LDA run on Rb2CdZnBi2 (P-6m2) finished: energy of formation = -0.28 eV/atom